Computed values

* In2SSe2 in C2/m, 2D slab, 1L: DFT-LDA IP 6.32 eV
* iron pyroborate (Fe2B2O5) in P-1, neutral Fe on the B site (Fe_B) (site 1 of 2), relative to the pure elements, supercell of 36 atoms: GGA-PBEsol formation enthalpy 4.75 eV
* CaNiAsN in P4/nmm, Ba incorporated on the Ca sublattice (Ba_Ca), 1/8 substitution: PET-OMAD-S (machine-learned potential) substitutional energy 0.98 eV
* Hf2ZrRhAu2Al3 in Amm2, Ti incorporated on the Zr sublattice (Ti_Zr), 1/4 substitution: r2SCAN meta-GGA DOS within ~0.4 eV of EF 0.481 states/eV per atom